{"compound": "HfO2", "space_group": "Pca21", "system": "vacancy of Hf next to a vacancy of O, charge -3, spin 1/2, on the O site with 3 Hf at a mean 2.10 Å, about C1 symmetry, nucleus: O with 2 Hf at 1.93 to 1.99 Å, 3.16 Å from the atom with the most spin", "method": "PBEsol on HSE06 geometries", "remark": "the electron may be partly the host's own", "isotropic ¹⁷O hyperfine coupling a [MHz]": -9.66, "axial ¹⁷O hyperfine coupling b (A∥ = a + 2b) [MHz]": -1.25, "quadrupole coupling eQVzz/h of ¹⁷O [MHz]": -0.88, "net spin on the atom (in its Voronoi cell) [electrons]": 0.036}
{"compound": "alpha-quartz SiO₂", "space_group": "P3₂21", "system": "defect pair of a substitutional N impurity at the O site and a substitutional C impurity at the Si site, charge 0, spin 1/2, about C1 symmetry, nucleus: O with 2 Si at 1.62 Å, 2.71 Å from the atom with the most spin", "method": "r²SCAN on HSE06 geometries", "remark": "in a test radical the isotropic part was over 25% off the all-electron value", "isotropic ¹⁷O hyperfine coupling a [MHz]": -2.19, "axial ¹⁷O hyperfine coupling b (A∥ = a + 2b) [MHz]": -1.20}